Computed values

the first intermediate in the aqueous cleavage of the Si-O bond of Si(OH)3-OC(O)CH3 (a cluster model of deposited SiO2) by water (helped by H3PO4), 3 further explicit waters, etchant at 1 mol/L, associative path; at this point: adduct; ωB97M-V/SMD//B3LYP-D4; bond order (Wiberg) of the Si–O linkage to the departing fragment: 0.49; q_IAO(central Si): 1.88 e; IAO-derived partial atomic charge on the O being displaced: -0.64 e
intermediate 2 of the aqueous SiF3-OSi(OH)3 + HF reaction (Si-O bond breaking, cluster model of SiO2), 1 further explicit water, etchant at 1 mol/L, associative path; at this point: adduct; ωB97M-V/SMD//B3LYP-D4 (remark: a structure keeps a stray imaginary mode); bond order (Wiberg) of the Si–O linkage to the departing fragment: 0.42; q_IAO(central Si): 2.10 e; IAO-derived partial atomic charge on the O being displaced: -0.87 e
first transition state in the aqueous cleavage of the Si-O bond of Si(OH)3-OB(OH)3⁻ (a cluster model of borosilicate glass) by F⁻ with NH4⁺, 3 further explicit waters, etchant at 1 mol/L, its parts already together, associative path; at this point: Si-F forms; ωB97M-V/SMD//B3LYP-D4; bond order (Wiberg) of the Si–O linkage to the departing fragment: 0.75; q_IAO(central Si): 1.89 e; IAO-derived partial atomic charge on the O being displaced: -0.91 e; bond order (Wiberg) of the nascent Si–F bond: 0.27
the first transition state in the aqueous cleavage of the Si-O bond of Si(CH3)(OH)2-OSiH3 (a cluster model of a low-k organosilicate) by H3PO4, 6 further explicit waters, etchant at 1 mol/L, associative path; at this point: Si-O forms and 2 H transfers; ωB97M-V/SMD//B3LYP-D4; bond order (Wiberg) of the Si–O linkage to the departing fragment: 0.43; q_IAO(central Si): 1.76 e; IAO-derived partial atomic charge on the O being displaced: -0.92 e; bond order (Wiberg) of the nascent Si–O bond: 0.45